{"formula": "w-CoO(0001) with a bridging OH density of 5.7 × 10¹⁴ cm⁻² (Co native oxide model)", "case": "tricarbonyl(trimethylenemethane)ruthenium adsorbed on a full inhibitor layer of acetic acid (bound by AcOH + OH* → C2H3O2* + H2O; 5.7 per nm²), less one molecule per cell,, 1.40 nm² slab cell, gas phase at 10 Pa", "xc": "transition-state theory on rev-vdW-DF2//r²SCAN+rVV10", "remark": "not checked against measurements; this method nearly closes the oxide's gap; with estimated vibrations", "log10 of the equilibrium fractional coverage by the intact molecule, ignoring reactions (250 °C)": -9.0}
{"formula": "NiSi(010) (bare, space group Pnma, shortest axis b)", "case": "RuO4 adsorbed, 1.13 nm² slab cell, gas phase at 10 Pa", "xc": "transition-state theory on r²SCAN+rVV10", "remark": "not checked against measurements; the adsorbed molecule has a nearly broken bond; the slab has a lower form", "log10 of the equilibrium fractional coverage by the intact molecule, ignoring reactions (250 °C)": 0.0}
{"formula": "amorphous Si₃N₄, surface groups: 4.3 NH₂/nm² + 4.3 NH/nm²", "case": "RuO4 adsorbed on a full inhibitor layer of trichloro(propyl)silane (bound by Si(nPr)Cl3 + H* → SiC3H7Cl2* + HCl; 2.6 per nm²), 1.16 nm² slab cell, gas phase at 10 Pa", "xc": "transition-state theory on rev-vdW-DF2//r²SCAN+rVV10", "remark": "not checked against measurements; one patch of a glass that a learned potential made; the slab has a lower form; with estimated vibrations", "log10 of the equilibrium fractional coverage by the intact molecule, ignoring reactions (250 °C)": -8.8}
{"formula": "amorphous SiO₂ with 4.1×10¹⁴ OH/cm²", "case": "H2O adsorbed on a full inhibitor layer of benzotriazole (bound by benzotriazole + OH* → C6H4N3* + H2O; 2.1 per nm²), 1.45 nm² slab cell, gas phase at 10 Pa", "xc": "transition-state theory on HSE06-D3(BJ)//r²SCAN+rVV10", "remark": "r2SCAN+rVV10 missed its lab check on layers' densities and losses; one patch of a glass that a learned potential made; the slab has a lower form", "log10 of the equilibrium fractional coverage by the intact molecule, ignoring reactions (250 °C)": -6.8}
{"formula": "disordered RuO₂ on Ru(0001) with an OH density of 3.8 nm⁻² (ruthenium native-oxide model)", "case": "acetylacetone (enol) adsorbed, 1.57 nm² slab cell, gas phase at 10 Pa", "xc": "transition-state theory on rev-vdW-DF2//r²SCAN+rVV10", "remark": "not checked against measurements; its electronic state is in doubt; one patch of a glass that a learned potential made", "log10 of the equilibrium fractional coverage by the intact molecule, ignoring reactions (250 °C)": -6.2}
{"formula": "AlN(0001) with 0.75 ML NH₂ + 0.25 ML NH₃ on the surface Al atoms", "case": "(1,3-cyclohexadiene)(p-cymene)ruthenium adsorbed, 1.00 nm² slab cell, gas phase at 10 Pa", "xc": "transition-state theory on r²SCAN+rVV10", "remark": "not checked against measurements; crowded by its periodic images; the polar slab has an unscreened field", "log10 of the equilibrium fractional coverage by the intact molecule, ignoring reactions (250 °C)": -6.3}
{"formula": "Ru(0001) (clean surface)", "case": "tetrakis(dimethylamido)titanium adsorbed, 1.01 nm² slab cell, gas phase at 10 Pa", "xc": "transition-state theory on rev-vdW-DF2//r²SCAN+rVV10", "remark": "this method missed its lab check on desorption; crowded by its periodic images", "log10 of the equilibrium fractional coverage by the intact molecule, ignoring reactions (250 °C)": 0.0}
{"formula": "amorphous TiO₂ with 4.1×10¹⁴ OH/cm²", "case": "tricarbonyl(trimethylenemethane)ruthenium adsorbed on a full inhibitor layer of trimethoxy(propyl)silane (bound by Si(nPr)(OMe)3 + H* → SiC5H13O2* + CH4O; 2.0 per nm²), less one molecule per cell,, 1.46 nm² slab cell, gas phase at 10 Pa", "xc": "transition-state theory on rev-vdW-DF2//r²SCAN+rVV10", "remark": "not checked against measurements; one patch of a glass that a learned potential made; with estimated vibrations", "log10 of the equilibrium fractional coverage by the intact molecule, ignoring reactions (250 °C)": -7.9}
{"formula": "amorphous HfO₂ with 6.7×10¹⁴ OH/cm²", "case": "MoCl5 adsorbed on a full inhibitor layer of ethanol (bound by EtOH + OH* → C2H5O* + H2O; 5.9 per nm²), less one molecule per cell,, 1.19 nm² slab cell, gas phase at 10 Pa", "xc": "transition-state theory on r²SCAN+rVV10", "remark": "not checked against measurements; its electronic state is in doubt; one patch of a glass that a learned potential made; the adsorbed precursor has a lower state, perhaps behind a barrier; with estimated vibrations", "log10 of the equilibrium fractional coverage by the intact molecule, ignoring reactions (400 °C)": -8.3}
{"formula": "Mo(110) (clean surface)", "case": "bis(tert-butylimido)bis(dimethylamido)molybdenum adsorbed on a full inhibitor layer of ethanol (bound by EtOH → C2H5O* + ½ H2; 5.9 per nm²), less one molecule per cell,, 1.54 nm² slab cell, gas phase at 10 Pa", "xc": "transition-state theory on r²SCAN+rVV10", "remark": "not checked against measurements; the reference layer relaxed to a lower form; with estimated vibrations", "log10 of the equilibrium fractional coverage by the intact molecule, ignoring reactions (250 °C)": -9.3}
{"formula": "bare Co(0001)", "case": "bis(ethylcyclopentadienyl)ruthenium adsorbed on a full inhibitor layer of 3-hexyne (bound by hexyne → C6H9* + ½ H2; 3.4 per nm²), 1.47 nm² cell, gas at 10 Pa", "xc": "transition-state theory on rev-vdW-DF2//r²SCAN+rVV10", "remark": "not checked against measurements; with estimated vibrations", "log10 of the equilibrium fractional coverage by the intact molecule, ignoring reactions (250 °C)": -9.1}
{"formula": "Si(110) at 1 ML H coverage (one H on every top-layer Si)", "case": "SiH3Cl adsorbed, 1.25 nm² slab cell, gas phase at 10 Pa", "xc": "transition-state theory on optB88-vdW//r²SCAN+rVV10", "remark": "not checked against measurements", "log10 of the equilibrium fractional coverage by the intact molecule, ignoring reactions (250 °C)": -8.5}
{"formula": "Cu(111) (clean surface)", "case": "tetrakis(dimethylamido)hafnium adsorbed on a full inhibitor layer of ethanol (bound by EtOH → C2H5O* + ½ H2; 4.7 per nm²), less one molecule per cell,, 1.48 nm² slab cell, gas phase at 10 Pa", "xc": "transition-state theory on r²SCAN+rVV10", "remark": "not checked against measurements; the inhibitors move aside, over an unknown barrier; with estimated vibrations", "log10 of the equilibrium fractional coverage by the intact molecule, ignoring reactions (250 °C)": -9.8}
{"formula": "m-ZrO₂(1̄11) hydroxylated with 4.5 bridging OH nm⁻²", "case": "MoCl5 adsorbed on a full inhibitor layer of butanethiol (bound by BuSH + OH* → C4H9S* + H2O; 3.0 per nm²), 1.33 nm² slab cell, gas phase at 10 Pa", "xc": "transition-state theory on r²SCAN+rVV10", "remark": "not checked against measurements; with estimated vibrations", "log10 of the equilibrium fractional coverage by the intact molecule, ignoring reactions (400 °C)": 0.0}
{"formula": "amorphous Al2O3 with 7.2 OH per nm²", "case": "Mo(CO)6 adsorbed on a full inhibitor layer of methanesulfonic acid (bound by MeSO3H + OH* → CH3SO3* + H2O; 3.6 per nm²), 1.11 nm² cell, gas at 10 Pa", "xc": "transition-state theory on optB88-vdW//r²SCAN+rVV10", "remark": "not checked against measurements; one patch of a glass that a learned potential made; the slab has a lower form; with estimated vibrations", "log10 of the equilibrium fractional coverage by the intact molecule, ignoring reactions (250 °C)": -7.1}
{"formula": "W(110) (clean surface)", "case": "tetrakis(dimethylamido)hafnium adsorbed on a full inhibitor layer of p-toluidine (bound by toluidine → C7H8N* + ½ H2; 2.0 per nm²), less one molecule per cell,, 1.48 nm² slab cell, gas phase at 10 Pa", "xc": "transition-state theory on r²SCAN+rVV10", "remark": "not checked against measurements; with estimated vibrations", "log10 of the equilibrium fractional coverage by the intact molecule, ignoring reactions (250 °C)": -7.7}
{"formula": "a-WO₃ surface (4.1 OH nm⁻²) representing the native oxide of tungsten", "case": "MoO2Br2 adsorbed, 1.46 nm² slab cell, gas phase at 10 Pa", "xc": "transition-state theory on optB88-vdW//r²SCAN+rVV10", "remark": "not checked against measurements; one patch of a glass that a learned potential made", "log10 of the equilibrium fractional coverage by the intact molecule, ignoring reactions (250 °C)": -6.2}
{"formula": "bare TiN(100)", "case": "bis(tert-butylimido)bis(dimethylamido)molybdenum adsorbed, 1.78 nm² cell, gas at 10 Pa", "xc": "transition-state theory on r²SCAN+rVV10", "remark": "not checked against measurements", "log10 of the equilibrium fractional coverage by the intact molecule, ignoring reactions (250 °C)": 0.0}
{"formula": "Cu₂O(100) with 5.6×10¹⁴ cm⁻² bridging OH (copper native oxide model)", "case": "(2,4-dimethylpentadienyl)(ethylcyclopentadienyl)ruthenium adsorbed, 1.43 nm² slab cell, gas phase at 10 Pa", "xc": "transition-state theory on optB88-vdW//r²SCAN+rVV10", "remark": "not checked against measurements; crowded by its periodic images", "log10 of the equilibrium fractional coverage by the intact molecule, ignoring reactions (250 °C)": -3.3}
{"formula": "clean (100) surface of Si₀.₅Ge₀.₅ with p(2×2) ordering of buckled dimers", "case": "SiH3Cl adsorbed, 1.22 nm² slab cell, gas phase at 10 Pa", "xc": "transition-state theory on rev-vdW-DF2//r²SCAN+rVV10", "remark": "not checked against measurements; one random arrangement of the alloy", "log10 of the equilibrium fractional coverage by the intact molecule, ignoring reactions (250 °C)": -7.8}
{"formula": "amorphous Ta₂O₅ with 4.7×10¹⁴ OH/cm²", "case": "3-hexyne adsorbed, 1.27 nm² slab cell, gas phase at 10 Pa", "xc": "transition-state theory on r²SCAN+rVV10", "remark": "not checked against measurements; one patch of a glass that a learned potential made; the slab has a lower form", "log10 of the equilibrium fractional coverage by the intact molecule, ignoring reactions (250 °C)": -4.2}
{"formula": "bare TiSi₂ (C54) (001)", "case": "tetrakis(dimethylamido)hafnium adsorbed on a full inhibitor layer of pyridine (bound by pyridine → C5H4N* + H*; 3.8 per nm²), 1.57 nm² slab cell, gas phase at 10 Pa", "xc": "transition-state theory on optB88-vdW//r²SCAN+rVV10", "remark": "not checked against measurements; the slab has a lower form; with estimated vibrations", "log10 of the equilibrium fractional coverage by the intact molecule, ignoring reactions (250 °C)": -7.2}
{"formula": "Pt(111) (clean surface)", "case": "MoO2Cl2 adsorbed on a full inhibitor layer of 3-hexyne (bound by hexyne → C6H9* + ½ H2; 3.0 per nm²), 1.67 nm² slab cell, gas phase at 10 Pa", "xc": "transition-state theory on optB88-vdW//r²SCAN+rVV10", "remark": "not checked against measurements; with estimated vibrations", "log10 of the equilibrium fractional coverage by the intact molecule, ignoring reactions (400 °C)": -7.1}